{"formula": "CH3C(CH)(CH2)NH2 adsorbate on Pt(111)", "xc": "rev-vdW-DF2", "shortest bond from adsorbate C to surface Pt [Å]": 2.01, "shortest bond from adsorbate N to surface Pt [Å]": 2.09, "longest C-C bond length within the adsorbate [Å]": 1.55, "C-N bond length within the adsorbate [Å]": 1.49}